Calculated properties

## rhombohedral ordered Cd0.5Zn0.5O (R3m), on the lattice of MgZnO2
r2SCAN results
average nearest-neighbour interatomic distance: 1.919 angstrom
⟨d_NN⟩ (Cd site, 4-fold coordination): 2.067 angstrom

## MnP-type nickel germanide, +1.12% shear strain between [001] and [010]
PBE results
average nearest-neighbour interatomic distance: 2.356 angstrom
d_min(Ni–first shell): 2.356 angstrom
largest Ni–ligand distance in the first coordination shell: 2.846 angstrom

## BaCaZr2O6 (I-42m), on the lattice of BaSrZr2O6
r2SCAN results
average nearest-neighbour interatomic distance: 2.221 angstrom
⟨d_NN⟩ (Ca site, 8-fold coordination): 2.719 angstrom

## Mo2NbS5Se, sheet
PBE results
average nearest-neighbour interatomic distance: 2.435 angstrom
thickness between the outermost atoms: 3.293 angstrom
a: 3.276 angstrom
b: 17.00 angstrom
⟨d_NN⟩ (Nb site, 6-fold coordination): 2.464 angstrom

## hexagonal ThPt5 (P6/mmm), on the lattice of ThCo5
PBEsol results
average nearest-neighbour interatomic distance: 2.492 angstrom
average distance from the Pt site to the atoms in its nearest-neighbour shell: 2.429 angstrom

## CuAlPBr, two-dimensional (2D) nanosheet, +0.5% biaxial strain in its plane
PBE results
average nearest-neighbour interatomic distance: 2.362 angstrom
thickness between the outermost atoms: 3.683 angstrom
d_min(Al–first shell): 2.221 angstrom
largest Al–ligand distance in the first coordination shell: 2.221 angstrom

## orthorhombic Ti2S3O (Amm2), +1.6% uniaxial strain along [010], other dimensions held
PBEsol results
average nearest-neighbour interatomic distance: 2.170 angstrom
d_min(O–first shell): 1.928 angstrom
largest O–ligand distance in the first coordination shell: 2.038 angstrom

## tetragonal InAl2P2As (I-4m2), on the lattice of InGa2P2As
PBEsol results
average nearest-neighbour interatomic distance: 2.417 angstrom
⟨d_NN⟩ (Al site, 4-fold coordination): 2.416 angstrom

## hexagonal Pd3Ge2 (P-6m2), on the lattice of Ni3Ge2
PBEsol results
average nearest-neighbour interatomic distance: 2.323 angstrom
⟨d_NN⟩ (Pd site, 11-fold coordination): 2.506 angstrom

## NaLiSn4O6 (P-3m1), on the lattice of NaLiNi4O6
PBE results
average nearest-neighbour interatomic distance: 2.007 angstrom
⟨d_NN⟩ (Sn site, 6-fold coordination): 2.203 angstrom

## hexagonal PdNiSi (P-62m), +2% biaxial strain in the (11-20) plane, other dimensions held
PBE results
average nearest-neighbour interatomic distance: 2.395 angstrom
d_min(Si–first shell): 2.343 angstrom
largest Si–ligand distance in the first coordination shell: 2.622 angstrom

## orthorhombic silicon carbide (Pmma), on the lattice of GeC
r2SCAN results
average nearest-neighbour interatomic distance: 1.926 angstrom
average distance from the Si site to the atoms in its nearest-neighbour shell: 1.956 angstrom

## tetragonal ordered In0.4Ga0.6Sb (I-4m2), +2.4% biaxial strain in the (001) plane, other dimensions held
PBEsol results
average nearest-neighbour interatomic distance: 2.747 angstrom
d_min(Sb–first shell): 2.711 angstrom
largest Sb–ligand distance in the first coordination shell: 2.833 angstrom

## hafnium nitride bromide, two-dimensional (2D) nanosheet
PBE results
average nearest-neighbour interatomic distance: 2.339 angstrom
thickness between the outermost atoms: 5.898 angstrom
a: 3.575 angstrom
b: 4.129 angstrom
⟨d_NN⟩ (Hf site, 4-fold coordination): 2.135 angstrom

## paraelectric LN, +1% biaxial strain in the (0001) plane, other dimensions held
PBE results
average nearest-neighbour interatomic distance: 2.007 angstrom
d_min(Li–first shell): 2.029 angstrom
largest Li–ligand distance in the first coordination shell: 2.029 angstrom

## cubic zincblende aluminum nitride, on the lattice of GaN
PBEsol results
average nearest-neighbour interatomic distance: 1.948 angstrom
⟨d_NN⟩ (Al site, 4-fold coordination): 1.948 angstrom

## CrB-type CuZr, +3% biaxial strain in the (100) plane, other dimensions held
r2SCAN results
average nearest-neighbour interatomic distance: 2.700 angstrom
d_min(Cu–first shell): 2.595 angstrom
largest Cu–ligand distance in the first coordination shell: 3.236 angstrom

## Ru2Cl3Br3 (Pm), +1% biaxial strain in the (001) plane, other dimensions held
PBE+D3(BJ) results
average nearest-neighbour interatomic distance: 2.414 angstrom
d_min(Ru–first shell): 2.361 angstrom
largest Ru–ligand distance in the first coordination shell: 2.500 angstrom

## t-selenium, -2.25% uniaxial strain along [11-20], other dimensions held
r2SCAN+D3(BJ) results
average nearest-neighbour interatomic distance: 2.385 angstrom
d_min(Se–first shell): 2.384 angstrom
largest Se–ligand distance in the first coordination shell: 2.387 angstrom

## monoclinic FeZnO2 (C2/m), on the lattice of FeNiO2
PBEsol results
average nearest-neighbour interatomic distance: 2.050 angstrom
⟨d_NN⟩ (Zn site, 6-fold coordination): 2.082 angstrom

## CsLiCdF4 (P4/mmm), on the lattice of CsLiZnF4
PBE results
average nearest-neighbour interatomic distance: 2.258 angstrom
⟨d_NN⟩ (Cd site, 6-fold coordination): 2.099 angstrom

## Pb2SnTiO6 (P4mm), +2.4% uniaxial strain along [110], other dimensions held
PBE results
average nearest-neighbour interatomic distance: 2.072 angstrom
d_min(Pb–first shell): 2.543 angstrom
largest Pb–ligand distance in the first coordination shell: 2.932 angstrom

## orthorhombic TiHf2NbSi4 (Pmmm), +3.6% shear strain between [010] and [001]
PBEsol results
average nearest-neighbour interatomic distance: 2.620 angstrom
d_min(Ti–first shell): 2.578 angstrom
largest Ti–ligand distance in the first coordination shell: 2.578 angstrom

## PbGe (F-43m), +1.6% uniaxial strain along [111], other dimensions held
PBEsol results
average nearest-neighbour interatomic distance: 2.743 angstrom
d_min(Ge–first shell): 2.743 angstrom
largest Ge–ligand distance in the first coordination shell: 2.757 angstrom

## ordered CdTe0.5Se0.5, two-dimensional (2D) nanosheet
PBE results
average nearest-neighbour interatomic distance: 2.831 angstrom
thickness between the outermost atoms: 3.490 angstrom
a: 4.044 angstrom
average distance from the Cd site to the atoms in its nearest-neighbour shell: 2.908 angstrom

## FeB-type TiSi (Pnma), +3.6% biaxial strain in the (001) plane, other dimensions held
r2SCAN results
average nearest-neighbour interatomic distance: 2.521 angstrom
d_min(Ti–first shell): 2.595 angstrom
largest Ti–ligand distance in the first coordination shell: 2.804 angstrom

## orthorhombic tantala (Cmmm), +3% biaxial strain in the (001) plane, other dimensions held
PBE results
average nearest-neighbour interatomic distance: 1.983 angstrom
d_min(O–first shell): 1.946 angstrom
largest O–ligand distance in the first coordination shell: 2.302 angstrom

## antimony sulfide, two-dimensional (2D) nanosheet, +1.2% uniaxial strain along a shortest lattice vector
PBEsol results
average nearest-neighbour interatomic distance: 2.692 angstrom
thickness between the outermost atoms: 6.440 angstrom
d_min(S–first shell): 2.647 angstrom
largest S–ligand distance in the first coordination shell: 2.871 angstrom
in-plane strain perpendicular to the loading direction: -0.351 %

## monoclinic ordered SnS0.5Se0.25Te0.25 (Pm), on the lattice of Ge4S2SeTe
rev-vdW-DF2 results
average nearest-neighbour interatomic distance: 2.685 angstrom
⟨d_NN⟩ (Sn site, 3-fold coordination): 2.727 angstrom

## InGaAsSb (Pmm2), -2.25% uniaxial strain along [010], other dimensions held
PBEsol results
average nearest-neighbour interatomic distance: 2.563 angstrom
d_min(In–first shell): 2.620 angstrom
largest In–ligand distance in the first coordination shell: 2.761 angstrom

## tetragonal CoIn3 (P42/mnm), +1.5% biaxial strain in the (001) plane, other dimensions held
PBEsol results
average nearest-neighbour interatomic distance: 2.611 angstrom
d_min(Co–first shell): 2.610 angstrom
largest Co–ligand distance in the first coordination shell: 2.948 angstrom

## hexagonal ordered W0.5Mo0.5S2 (P-6m2), +2% biaxial strain in the (0001) plane, other dimensions held
PBE+D3(BJ) results
average nearest-neighbour interatomic distance: 2.418 angstrom
d_min(Mo–first shell): 2.415 angstrom
largest Mo–ligand distance in the first coordination shell: 2.415 angstrom